DFT results

Task: estimate the LAK on r2SCAN geometries result for an In atom (bonded to 6 O; 3.81 Å from the defect) at an O vacancy holding one H (charge +1; as H on metal; the missing O was bonded to 2 In, 1 Ga and 1 Zn; nearest metals In at 2.0 Å, In at 2.2 Å, Ga at 2.3 Å, Zn at 2.9 Å and Ga at 3.3 Å) in amorphous phase of In-Ga-Zn-O with 3:1:2 cation stoichiometry (remark: such values missed their lab check, which had only other elements; a learned potential made the glass).
Answer: ¹¹⁵In nuclear quadrupole coupling constant (C_Q) 391 MHz

Q: What does LAK on r2SCAN geometries give for an In atom (bonded to 6 O; 2.80 Å from the defect) at an O vacancy holding one H (charge -1; as H on metal; the missing O was bonded to 3 In and 1 Ga; nearest metals Ga at 1.4 Å, In at 2.0 Å, In at 2.5 Å, In at 3.6 Å and Ga at 3.9 Å) in amorphous phase of In-Ga-Zn-O with 3:1:1 cation stoichiometry (remark: such values missed their lab check, which had only other elements; a learned potential made the glass; metals trap two of the electrons, and in HSE06 such forms are almost never as stable as charge +1)?
A: The ¹¹⁵In nuclear quadrupole coupling constant (C_Q) is 153 MHz.

Task: estimate the r²SCAN result for an In atom (bonded to 5 O; 2.88 Å from the defect) at interstitial H (charge -1; as a hydroxyl; nearest metals In at 2.3 Å, In at 2.5 Å, Zn at 2.5 Å, In at 2.6 Å and In at 2.8 Å) in amorphous In-Ga-Zn oxide (In:Ga:Zn = 4:2:3) (remark: such values missed their lab check, which had only other elements; a learned potential made the glass; metals trap two of the electrons, and in HSE06 such forms are almost never as stable as charge +1).
Answer: ¹¹⁵In nuclear quadrupole coupling constant (C_Q) 127 MHz and η (EFG) 0.52

Q: What does r²SCAN give for an In atom (bonded to 5 O; to 6 O without the defect; 2.53 Å from the defect) at an O vacancy holding one H (charge -1; as H on metal; the missing O was bonded to 1 In, 1 Ga and 2 Zn; nearest metals Zn at 1.9 Å, Zn at 1.9 Å, In at 2.5 Å, Ga at 2.9 Å and In at 3.4 Å) in amorphous phase of In-Ga-Zn-O with 1:1:2 cation stoichiometry (remark: such values missed their lab check, which had only other elements; a learned potential made the glass; it may ionize in a larger cell; metals trap two of the electrons, and in HSE06 such forms are almost never as stable as charge +1; includes a lasting rearrangement of the glass)?
A: The ¹¹⁵In nuclear quadrupole coupling constant (C_Q) is -342 MHz and the η (EFG) is 0.36.

Q: What does HSE06 on r2SCAN geometries give for an In atom (neighbours O at 2.16, 2.19, 2.20, 2.21 and 2.24 Å; H at 1.89 Å; nearest metal Ga at 3.09 Å; 1.89 Å from the defect) at interstitial H (charge -1; as H on metal; nearest metals In at 1.9 Å, In at 2.0 Å, Ga at 2.7 Å, Ga at 2.8 Å and Zn at 3.0 Å) in amorphous InGaZnO4 (cooled at 3 K/ps) (remark: such values missed their lab check, which had only other elements; a learned potential made the glass; usually not the lowest form at this charge)?
A: The ¹¹⁵In nuclear quadrupole coupling constant (C_Q) is -204 MHz and the η (EFG) is 0.56.

Q: What does LAK on r2SCAN geometries give for an In atom (bonded to 5 O at 2.08 to 2.58 Å) in amorphous In-Ga-Zn oxide (In:Ga:Zn = 2:2:1) (defect-free, quenched sample 5) (remark: such values missed their lab check, which had only other elements; a learned potential made the glass)?
A: The ¹¹⁵In nuclear quadrupole coupling constant (C_Q) is -192 MHz.

Task: estimate the r²SCAN result for an In atom (bonded to 6 O; 3.28 Å from the defect) at an O vacancy holding one H (charge -1; as H on metal; the missing O was bonded to 2 In and 1 Ga; nearest metals In at 1.7 Å, In at 1.8 Å, In at 2.1 Å, In at 3.0 Å and In at 3.6 Å) in amorphous phase of In-Ga-Zn-O with 4:1:1 cation stoichiometry (remark: such values missed their lab check, which had only other elements; a learned potential made the glass; it may ionize in a larger cell; metals trap two of the electrons, and in HSE06 such forms are almost never as stable as charge +1; the sign means little, as η is near 1).
Answer: ¹¹⁵In nuclear quadrupole coupling constant (C_Q) 217 MHz and η (EFG) 0.92

Q: What does HSE06 on r2SCAN geometries give for an In atom (bonded to 5 O; to 6 O without the defect; 3.55 Å from the defect) at interstitial H (charge -1; as H on metal; nearest metals In at 1.8 Å, Ga at 2.7 Å, In at 2.8 Å, Ga at 2.9 Å and Ga at 3.1 Å) in amorphous indium gallium oxide with an atomic In:Ga ratio of 1:1 (remark: such values missed their lab check, which had only other elements; a learned potential made the glass; usually not the lowest form at this charge)?
A: The ¹¹⁵In nuclear quadrupole coupling constant (C_Q) is -338 MHz.

Q: What does LAK on r2SCAN geometries give for an In atom (bonded to 6 O; 3.84 Å from the defect) at an O vacancy (charge +2; the missing O was bonded to 3 In and 1 Zn; nearest metals Zn at 2.3 Å, In at 2.3 Å, In at 2.4 Å, In at 2.7 Å and Zn at 3.1 Å) in amorphous phase of In-Ga-Zn-O with 10:1:1 cation stoichiometry (remark: such values missed their lab check, which had only other elements; a learned potential made the glass)?
A: The ¹¹⁵In nuclear quadrupole coupling constant (C_Q) is -245 MHz.

Task: estimate the LAK on r2SCAN geometries result for an In atom (bonded to 6 O; 2.38 Å from the defect) at interstitial H (charge -1; as a hydroxyl; nearest metals Ga at 2.3 Å, In at 2.4 Å, Zn at 2.7 Å, In at 2.7 Å and Zn at 2.8 Å) in amorphous phase of In-Ga-Zn-O with 2:1:2 cation stoichiometry (remark: such values missed their lab check, which had only other elements; a learned potential made the glass; it may ionize in a larger cell; metals trap two of the electrons, and in HSE06 such forms are almost never as stable as charge +1).
Answer: ¹¹⁵In nuclear quadrupole coupling constant (C_Q) 235 MHz

Q: What does r²SCAN give for an In atom (neighbours O at 2.00, 2.13, 2.25 and 2.32 Å; H at 1.80 and 2.36 Å; nearest metal Zn at 2.96 Å; 1.8 Å from the defect) at an O vacancy holding two H (charge 0; as two H on metals; the missing O was bonded to 4 In; nearest metals In at 2.1 Å, In at 2.2 Å, In at 2.2 Å, In at 2.3 Å and Zn at 3.5 Å) in amorphous In-Zn oxide (In:Zn = 1:1) (remark: such values missed their lab check, which had only other elements; a learned potential made the glass)?
A: The ¹¹⁵In nuclear quadrupole coupling constant (C_Q) is -396 MHz and the η (EFG) is 0.37.

Task: estimate the LAK on r2SCAN geometries result for an In atom (bonded to 6 O; 3.86 Å from the defect) at an O vacancy (charge +2; the missing O was bonded to 3 In; nearest metals In at 2.1 Å, In at 2.5 Å, In at 3.3 Å, In at 3.4 Å and In at 3.5 Å) in amorphous In2O3 (remark: such values missed their lab check, which had only other elements; a learned potential made the glass; includes a lasting rearrangement of the glass).
Answer: ¹¹⁵In nuclear quadrupole coupling constant (C_Q) 165 MHz